## monoclinic ordered Ge0.5Si0.5O2 (C2/c)
PBEsol results
V/N: 15 A^3/atom

## Ge2BiSb3Te8 (Cm), at 4.5 GPa
PBE results
longest Bi–neighbour distance in the first coordination sphere: 3.206 angstrom
change in cell volume: -8.789 %

## trigonal HfZrNbN3 (P-3m1), P-3m1 order with 0% unlike pairs
PBE results
average DOS within approximately ±0.4 eV of the Fermi level: 0.396 states/eV per atom
energy per atom referenced to the P3m1 atomic arrangement: 13.73 meV atom⁻¹

## trigonal LaLuO3 (P3m1)
PBE results
directionally averaged hole effective mass (harmonic mean): 1.140 m0

## rhombohedral Ti4CrFe2Co (R3m)
SevenNet-0 (machine-learned potential) results
Voigt–Reuss–Hill shear modulus: 37.39 GPa
Hill-averaged Young's modulus: 105.6 GPa
second-order elastic constant C11: 257.8 GPa
second-order elastic constant C12: 179.0 GPa
second-order elastic constant C13: 180.9 GPa
second-order elastic constant C33: 222.6 GPa

## orthorhombic LaCrO3, spins ferromagnetic
HSE06 results
calculated bandgap energy: 3.6 eV
experimental value: LaCrO3 (Pnma): band gap = 3.21 eV (powder)

## trigonal In2AlP2As (P3m1), on the lattice of Ga2AlP2As
MS2 results
average electron effective mass: 0.34 m0

## ZrSSe, sheet
r2SCAN results
E_form: -1.7 eV/atom

## AuBO2 (P3m1)
r2SCAN results
E_form: -0.9 eV/atom

## wurtzite CdSe (P6_3mc), +3% uniaxial strain along [11-20]
LDA results
calculated smallest valence-to-conduction band gap at the same k-point: 0.405 eV
experimental value: unstrained CdSe (hexagonal, P63mc): band gap = 1.75 eV

## monoclinic PdBrCl (Cc), -2% uniaxial strain along [100]
rev-vdW-DF2 results
directionally averaged hole effective mass (harmonic mean): 1.720 m0
strain energy: 1.067 meV atom⁻¹
applied uniaxial stress (σ > 0 for tension): -0.581 GPa

## ZrW2N3 (I4/mmm)
PBEsol results
V/N: 11 A^3/atom